{"formula": "SiC", "sg": "P63mc", "case": "recoiling Si atom, 4H polytype, on one of the polytype's inequivalent sites, bonded to 4 C, 192-atom cell at 0 K, kicked about 3° off [11-20], 37° from pointing at a bonded neighbour, on a line that passes 0.2 Å from the Si atom 3.1 Å ahead", "xc": "r2SCAN molecular dynamics", "maximum PKA displacement at a recoil energy of 11.9 eV [Å]": 1.32, "maximum PKA displacement at a recoil energy of 14.3 eV [Å]": 1.48, "maximum PKA displacement at a recoil energy of 17.2 eV [Å]": 1.64, "maximum PKA displacement at a recoil energy of 20.6 eV [Å]": 1.80, "maximum PKA displacement at a recoil energy of 24.8 eV [Å]": 1.97, "maximum PKA displacement at a recoil energy of 29.7 eV [Å]": 2.16}
{"formula": "bare α-quartz SiO₂(0001) surface, dangling bonds closed by siloxane bridges", "case": "band of the rock of CH3 bonded to C (mixed with the C-C stretch of CH3 bonded to C; the higher in wavenumber of 2 such; 4 modes per cell) at the reacting site after the step Hf(NEtMe)4 → Hf(NEtMe)3* + NEtMe*, in-plane cell area of 1.4 nm²", "xc": "r2SCAN+rVV10", "remark": "such values missed their lab check in r2SCAN+rVV10; the product may have lower forms", "intensity-weighted band centre (harmonic) [1/cm]": 1078, "harmonic band position after H → D exchange [1/cm]": 896}